Simulation summary

Q: What does transition-state theory on optB88-vdW//r2SCAN+rVV10 give for the reaction [C2H3N3]* + Mo(CO)6 → [C2H3N3]Mo(CO)5* + CO at a full inhibitor layer of 1,2,4-triazole (bound by triazole → C2H3N3*; 2.6 per nm²) on bare Mo(110) (1.54 nm² cell, gas at 10 Pa) (remark: not checked against measurements; from a constrained structure, not a true saddle; with estimated vibrations)?
A: The log10 of the net rate per site in s⁻¹, ignoring competing reactions (150 °C) is -7.3, the log10 of the net rate per site in s⁻¹, ignoring competing reactions (250 °C) is -6.3 and the log10 of the net rate per site in s⁻¹, ignoring competing reactions (350 °C) is -5.6.

Q: What does ωB97M-V//ωB97X-D3(BJ) give for e + HCOOH → O + HOCH+ + 2e (dissociative ionization, gas phase) (parent molecule: formic acid)?
A: The thermochemical threshold energy at 0 K is 16.37 eV.

Q: What does HSE06 give for a complex of a Zn-on-Ga antisite defect and a Mg substitutional on Zn in InGaZnO₄ (IGZO) [P2/m] (Ga and Zn ordered in rows, charge 0, spin 1/2, about C1 symmetry, nucleus: O with 3 Zn at 1.98 to 1.99 Å and 1 Ga at 2.00 Å, 2.63 Å from the atom with the most spin)?
A: The isotropic ¹⁷O hyperfine coupling a is -8.96 MHz, the axial ¹⁷O hyperfine coupling b (A∥ = a + 2b) is -13.2 MHz, the quadrupole coupling eQVzz/h of ¹⁷O is -1.87 MHz, the field-gradient asymmetry η is 0.50, the net spin on the atom (in its Voronoi cell) is 0.074 electrons and the net s spin on the atom (in its PAW sphere) is 0.002 electrons.

Task: estimate the LAK on r2SCAN geometries result for an O atom (bonded to 2 Ga and 2 Zn; 2.48 Å from the defect) (the lower in coupling of 2 such) at an O vacancy holding two H (charge 0; as two H on metals; the missing O was bonded to 1 Ga and 3 Zn; nearest metals Ga at 1.8 Å, Zn at 2.0 Å, Zn at 2.2 Å, Zn at 2.2 Å and Ga at 3.0 Å) in amorphous In-Ga-Zn oxide (In:Ga:Zn = 1:3:2) (remark: such values missed their lab check; a learned potential made the glass).
Answer: quadrupole coupling C_Q of ¹⁷O -3.55 MHz

Task: estimate the LDA result for wurtzite Al0.75Sc0.25N with Y on 4.17% of the cation sites (stress-free, one quasi-random Al34Sc12Y2N48 cell, uniform polarization reversal through the layered hexagonal structure) (remark: the same calculation in r2SCAN+rVV10 missed its lab check; real films switch at far lower fields).
Answer: intrinsic coercive field from the path's steepest slope (forward) 13.4 MV/cm and intrinsic coercive field from the path's steepest slope (backward) 12.7 MV/cm

Task: estimate the optB88-vdW//rev-vdW-DF2 result for the decomposition of adsorbed HF to F and H adatoms over aluminum-terminated gamma-TiAl(110) (remark: not checked against measurements).
Answer: reaction energy (each species adsorbed separately) -1.85 eV

Q: What does rev-vdW-DF2 give for the solid-to-gas transition of ZrF₄ (framework structure, space group P42/m, 8 formula units per primitive cell) (remark: this method missed its lab check on differences between like compounds; probably too high, as the crystal has no thermal expansion or disorder)?
A: The sublimation entropy at 298 K and 1 bar is 216 J/(mol K).

Task: estimate the ωB97M-V//ωB97X-D3(BJ) result for gaseous RuO2F2 (name: difluorodioxoruthenium) (remark: not checked against measurements; unsure, as CCSD(T) disagrees).
Answer: vertical ionization energy 11.47 eV, vertical electron affinity 3.04 eV and anion vertical detachment energy 3.90 eV

Task: estimate the DD-r2SCAN result for substitutional Ni in Si (silicon) (net spin 1 μB at charge -1 and 2 μB at charge -2) (remark: the spin is unsure; such barriers missed their lab check, and real ones can be far lower).
Answer: classical capture barrier from the configuration-coordinate curves (electron capture at charge -1) 0.00 eV, Marcus capture barrier (electron capture at charge -1) 0.00 eV and Marcus capture barrier (hole capture at charge -2) 1.66 eV

Task: estimate the HSE06 result for a complex of a native O interstitial and a Si substitutional on In in bixbyite indium oxide (charge +2, spin 1/2, on the In site with 6 O at a mean 2.19 Å, about C1 symmetry, nucleus: In with 6 O at 2.07 to 2.49 Å, 3.09 Å from the atom with the most spin) (remark: the isotropic part lacks core polarization).
Answer: isotropic ¹¹⁵In hyperfine coupling a -26.8 MHz and axial ¹¹⁵In hyperfine coupling b (A∥ = a + 2b) 2.72 MHz

Q: What does LDA give for rutile TiO₂ with 2 Al_Ti and 1 V_O per 16-f.u. cell (lowest arrangement found, (101) film at -1% biaxial strain, space group P1, the ideal rutile cell's axes) (remark: not checked against measurements; the rutile cell can't hold a distortion that may lower it; for one orientation of the dopants)?
A: The lattice constant a is 4.514 Å, the lattice constant b is 4.491 Å, the lattice constant c is 2.920 Å, the volume per formula unit is 29.59 Å³ and the largest deviation of a cell angle from 90° is 1.0 degrees.

Q: What does HSE06 on r2SCAN+rVV10 geometries give for a free-standing (110) film of 8 cation layers cut from polar orthorhombic (Pca21) ZrO2 (polar axis c, at -3% biaxial strain, bare) (remark: not checked against measurements; it may have no barrier to the lower form; only metastable; the k-mesh can miss a band edge)?
A: The ionisation energy (face with the higher vacuum level) is 6.60 eV, the ionisation energy (face with the lower vacuum level) is 5.70 eV, the electron affinity (face with the higher vacuum level) is 2.20 eV, the electron affinity (face with the lower vacuum level) is 1.29 eV and the computed band gap (counting any surface states) is 4.41 eV.

Q: What does r2SCAN-D4//PBE0-D3(BJ) give for the gas-phase reaction Hf(SiMe3)Cl3 → HfCl3 + SiMe3 (remark: not checked against measurements)?
A: The bond dissociation enthalpy at 298 K is 237.9 kJ/mol.

Q: What does r2SCAN+rVV10 give for the etch reaction HfF4(s) + 3 HBr(g) → HfFBr3(g) + 3 HF(g) of solid HfF₄ [C2/c]?
A: The overall reaction energy per atom removed is 3.28 eV.

Q: What does r2SCAN+rVV10 give for the reaction O-H* + MoO2Cl2 → O-MoO2Cl* + HCl on amorphous WO3 with 4.1 OH per nm² (a model of tungsten's native oxide) (1.46 nm² cell) (remark: one patch of a glass that a learned potential made; other bonds change too)?
A: The lower bound on the transition state's imaginary frequency is 520 cm-1 and the zero-point correction to the transition-state energy (relative to the separated reactants) is -0.07 eV.

Task: estimate the r2SCAN with spin–orbit coupling + Boltzmann transport with a constant relaxation time result for Au₂PbP₂ [Cmcm] (r2SCAN structure, axes a < c < b) (remark: the same calculation in r2SCAN missed its lab check on Hall coefficients for a constant mean free path).
Answer: ordinary weak-field Hall coefficient at 295 K (negative if electron-like) (field along a) 3.96 ×10⁻¹⁰ m³/C, ordinary weak-field Hall coefficient at 295 K (negative if electron-like) (field along b) -3.49 ×10⁻¹⁰ m³/C, ordinary weak-field Hall coefficient at 295 K (negative if electron-like) (field along c) -0.301 ×10⁻¹⁰ m³/C and ordinary weak-field Hall coefficient at 295 K (negative if electron-like) (averaged over directions) 0.058 ×10⁻¹⁰ m³/C

Q: What does optB88-vdW//rev-vdW-DF2 give for CH3O adsorbed on N-terminated ε-TaN(10-11) (remark: the same calculation in rev-vdW-DF2 missed its lab check)?
A: The formation energy (against CH4(g), H2O(g) and H2(g)) is -1.28 eV.

Q: What does rev-vdW-DF2 give for the reaction Al(Me-amd)I2* → AlI2* + Me-amd* on Al/Sc-terminated Al3Sc(111) (Me-amd: N,N'-dimethylacetamidinate) (remark: this method puts whole depositions too far uphill; an adsorbate has partly split)?
A: The reaction energy (each species adsorbed separately) is 0.20 eV.

Task: estimate the RPBE//rev-vdW-DF2 result for AlF2I adsorbed on Al/Ir-terminated IrAl(110) (remark: the same calculation in rev-vdW-DF2 missed its lab check; a pose with a barely broken bond is lower; some starts fell apart, so it may be short-lived).
Answer: adsorption energy (negative if bound) -1.71 eV and formation energy (against Al(s), HF(g), HI(g) and H2(g)) -4.95 eV

Task: estimate the r2SCAN-D4//ωB97X-D3(BJ) result for the gas-phase dissociation InMe2(SiMe3) → InMe2 + SiMe3 (remark: not checked against measurements).
Answer: bond dissociation energy at 0 K 2.41 eV

Task: estimate the optB88-vdW//rev-vdW-DF2 result for the reaction Ti(cyclo[CCHCHCHCH])(CH3)2(Cp)* → Ti(CH3)2(Cp)* + cyclo[CCHCHCHCH]* on N/Ti-terminated TiN(100) (remark: this method puts whole depositions too far uphill).
Answer: reaction energy (each species adsorbed separately) 0.14 eV

Task: estimate the ωB97M-V//r2SCAN+rVV10 result for the reaction Hf* + Htfac(g) → Hf(tfac)* + H* (on O) (tfac = trifluoroacetylacetonate) at a top Hf atom (originally bonded to 6 O) on clean (1̄11) facet of m-HfO₂ (1.31 nm² cell) (remark: not checked against measurements).
Answer: reaction energy of the ligand's uptake -3.19 eV

Task: estimate the LAK on r2SCAN geometries result for a Zn atom (neighbours O at 1.93, 1.93, 2.02 and 2.06 Å; nearest metal Ga at 2.85 Å; 5.6 Å from the defect) at an O vacancy (charge +1; the missing O was bonded to 1 Ga and 3 Zn; nearest metals Ga at 1.6 Å, Zn at 2.3 Å, Zn at 2.4 Å, Zn at 2.5 Å and Ga at 3.5 Å) in a-GaZnO (Ga:Zn = 1:2) (remark: not checked against measurements; a learned potential made the glass; the isotropic part lacks core polarization; this form is never the stable one in HSE06).
Answer: isotropic ⁶⁷Zn hyperfine coupling 8.0 MHz, principal ⁶⁷Zn hyperfine value (smallest in size) 7.4 MHz, principal ⁶⁷Zn hyperfine value (middle in size) 7.6 MHz and principal ⁶⁷Zn hyperfine value (largest in size) 9.0 MHz

Task: estimate the r2SCAN result for Ru-site Mn at the (110) generalized stacking fault, at the energy maximum along the [001] slip path, in RuAl (ruthenium aluminide) [Pm3̄m] (remark: not checked against measurements; this method probably overstates the magnetism; the straight path's top, though a path that relaxes sideways is lower).
Answer: segregation energy (on the site nearest the fault plane, negative if bound) 0.162 eV and segregation energy (on the lowest site near the fault, negative if bound) -0.108 eV